Computed values

crystal, space group, theory, result
Rh3LaGe2, Imma, DFT (r2SCAN), "electrons per atom (filled shells, La 5d) 2.0; band centre from the Fermi level (filled shells, La 5d) -2.90 eV; electrons per atom (filled shells, La 4f) 0.2; band centre from the Fermi level (filled shells, La 4f) -2.14 eV; electrons per atom (filled shells, Rh 4d) 8.4; band centre from the Fermi level (filled shells, Rh 4d) -2.79 eV"
LaAs3, C2/m, DFT (r2SCAN), "electrons per atom (filled shells, La 5d) 2.0; electrons per atom (filled shells, La 4f) 0.2; band centre from the Fermi level (filled shells, La 4f) -1.89 eV; electrons per atom (filled shells, As 4s) 1.6; band centre from the Fermi level (filled shells, As 4s) -11.12 eV; electrons per atom (filled shells, As 4p) 3.3"
Zn3Au12Cu, P4/mmm, DFT (r2SCAN), "electrons per atom (filled shells, Cu 3d) 9.8; band centre from the Fermi level (filled shells, Cu 3d) -2.32 eV; electrons per atom (filled shells, Au 5d) 9.8; band centre from the Fermi level (filled shells, Au 5d) -4.76 eV; electrons per atom (filled shells, Zn 3d) 10; band centre from the Fermi level (filled shells, Zn 3d) -7.84 eV"
BiPd2Sr, R-3m, r2SCAN+rVV10, "electrons per atom (filled shells, Pd 4d) 9.5; band centre from the Fermi level (filled shells, Pd 4d) -2.78 eV; electrons per atom (filled shells, Bi 6s) 1.7; band centre from the Fermi level (filled shells, Bi 6s) -11.47 eV; electrons per atom (filled shells, Bi 6p) 3.8; band centre from the Fermi level (filled shells, Bi 6p) -3.06 eV"
C2H12BI3N2, P21/m, r2SCAN+rVV10, "electrons per atom (filled shells, C 2p) 3.1; band centre from the valence band top (filled shells, C 2p) -5.21 eV; electrons per atom (filled shells, H 1s) 0.6; band centre from the valence band top (filled shells, H 1s) -4.96 eV; electrons per atom (filled shells, B 2p) 2.1; band centre from the valence band top (filled shells, B 2p) -3.15 eV"
CaBi2Cu2O4Te2, I4/mmm, r2SCAN+rVV10, "electrons per atom (filled shells, Bi 6s) 1.6; band centre from the Fermi level (filled shells, Bi 6s) -8.44 eV; electrons per atom (filled shells, Bi 6p) 1.6; band centre from the Fermi level (filled shells, Bi 6p) -3.34 eV; electrons per atom (filled shells, Cu 3d) 9.7; band centre from the Fermi level (filled shells, Cu 3d) -2.84 eV"
ZnCu2Sc2, Immm, DFT (r2SCAN), "electrons per atom (filled shells, Sc 3d) 2.0; band centre from the Fermi level (filled shells, Sc 3d) -1.87 eV; electrons per atom (filled shells, Cu 3d) 9.7; band centre from the Fermi level (filled shells, Cu 3d) -3.64 eV; electrons per atom (filled shells, Zn 3d) 9.9; band centre from the Fermi level (filled shells, Zn 3d) -7.32 eV"
SnPt8La3, R3m, DFT (r2SCAN), "electrons per atom (filled shells, Sn 5s) 1.5; band centre from the Fermi level (filled shells, Sn 5s) -7.26 eV; electrons per atom (filled shells, Sn 5p) 2.4; band centre from the Fermi level (filled shells, Sn 5p) -3.40 eV"
RhNiFeMo, I-4m2, DFT (r2SCAN), "electrons per atom (filled shells, Rh 4d) 8.2; band centre from the Fermi level (filled shells, Rh 4d) -3.46 eV"
CsFeS2O8, P-3, r2SCAN+U, "electrons per atom (filled shells, Cs 5p) 6.0; band centre from the valence band top (filled shells, Cs 5p) -5.33 eV; electrons per atom (filled shells, Fe 3d) 5.6; band centre from the valence band top (filled shells, Fe 3d) -5.83 eV; electrons per atom (filled shells, S 3p) 1.2; band centre from the valence band top (filled shells, S 3p) -6.02 eV"
Cr4UC4, I4/m, DFT (r2SCAN), "electrons per atom (filled shells, U 6d) 2.6; electrons per atom (filled shells, U 5f) 2.9; band centre from the Fermi level (filled shells, U 5f) -1.09 eV; electrons per atom (filled shells, Cr 3d) 5.0; band centre from the Fermi level (filled shells, Cr 3d) -2.71 eV; electrons per atom (filled shells, C 2p) 3.1"
Al3DyC3, P6_3/mmc, DFT (r2SCAN), "electrons per atom (filled shells, Dy 5d) 2.0; electrons per atom (filled shells, Al 3p) 1.5; electrons per atom (filled shells, C 2p) 3.7; band centre from the valence band top (filled shells, C 2p) -2.96 eV"
C10H9ClN4OS, P-1, r2SCAN+rVV10, "electrons per atom (filled shells, C 2p) 2.7; band centre from the valence band top (filled shells, C 2p) -5.03 eV; electrons per atom (filled shells, H 1s) 0.6; band centre from the valence band top (filled shells, H 1s) -6.14 eV; electrons per atom (filled shells, O 2p) 4.7; band centre from the valence band top (filled shells, O 2p) -3.74 eV"
KInSiF6, P312, DFT (r2SCAN), "electrons per atom (filled shells, Si 3p) 0.6; band centre from the valence band top (filled shells, Si 3p) -5.70 eV; electrons per atom (filled shells, F 2p) 5.7; band centre from the valence band top (filled shells, F 2p) -3.55 eV"
Al4Ag3, R-3m, DFT (r2SCAN), "electrons per atom (filled shells, Ag 4d) 9.8; band centre from the Fermi level (filled shells, Ag 4d) -5.44 eV; electrons per atom (filled shells, Al 3p) 2.2; band centre from the Fermi level (filled shells, Al 3p) -4.23 eV"
LaEuGe2O7, C2, DFT (r2SCAN), "electrons per atom (filled shells, Eu 4f) 6.2; band centre from the valence band top (filled shells, Eu 4f) -0.76 eV; electrons per atom (filled shells, Ge 4s) 0.5; band centre from the valence band top (filled shells, Ge 4s) -6.97 eV; electrons per atom (filled shells, Ge 4p) 1.0; band centre from the valence band top (filled shells, Ge 4p) -3.89 eV"
Mo6ZrAl2Cs2O24, P-1, DFT (r2SCAN), "electrons per atom (filled shells, Cs 5p) 6.0; band centre from the valence band top (filled shells, Cs 5p) -5.52 eV; electrons per atom (filled shells, Al 3p) 0.6; band centre from the valence band top (filled shells, Al 3p) -4.20 eV; electrons per atom (filled shells, Zr 4d) 1.7; band centre from the valence band top (filled shells, Zr 4d) -3.18 eV"
TiPaNaO5, C2/c, DFT (r2SCAN), "electrons per atom (filled shells, Pa 6d) 1.6; band centre from the valence band top (filled shells, Pa 6d) -2.73 eV; electrons per atom (filled shells, Pa 5f) 1.5; band centre from the valence band top (filled shells, Pa 5f) -1.55 eV; electrons per atom (filled shells, Ti 3d) 2.0; band centre from the valence band top (filled shells, Ti 3d) -2.34 eV"
C14H15NOS, Pc, r2SCAN+rVV10, "electrons per atom (filled shells, N 2p) 4.0; band centre from the valence band top (filled shells, N 2p) -5.68 eV; electrons per atom (filled shells, S 3p) 4.0; band centre from the valence band top (filled shells, S 3p) -2.10 eV"
Zn5AuBa6, Cmmm, DFT (r2SCAN), "electrons per atom (filled shells, Ba 5p) 6.0; band centre from the Fermi level (filled shells, Ba 5p) -14.11 eV; electrons per atom (filled shells, Au 5d) 9.9; band centre from the Fermi level (filled shells, Au 5d) -4.37 eV; electrons per atom (filled shells, Zn 3d) 10; band centre from the Fermi level (filled shells, Zn 3d) -7.21 eV"
V2MnK2O7, P-42_1m, r2SCAN+U, "electrons per atom (filled shells, O 2p) 4.9; band centre from the valence band top (filled shells, O 2p) -3.25 eV"
InPtRuZr, F-43m, DFT (r2SCAN), "electrons per atom (filled shells, In 5s) 1.1; band centre from the Fermi level (filled shells, In 5s) -7.03 eV; electrons per atom (filled shells, In 5p) 2.3; band centre from the Fermi level (filled shells, In 5p) -3.85 eV"
NaCl-type DyP, -, DFT (r2SCAN), "electrons per atom (filled shells, Dy 5d) 2.0; electrons per atom (filled shells, P 3p) 4.0; band centre from the Fermi level (filled shells, P 3p) -2.20 eV"
C3H2N6O2, P2_12_12_1, r2SCAN+rVV10, "electrons per atom (filled shells, C 2p) 2.4; band centre from the valence band top (filled shells, C 2p) -4.26 eV; electrons per atom (filled shells, H 1s) 0.6; band centre from the valence band top (filled shells, H 1s) -4.64 eV; electrons per atom (filled shells, O 2p) 4.3; band centre from the valence band top (filled shells, O 2p) -2.26 eV"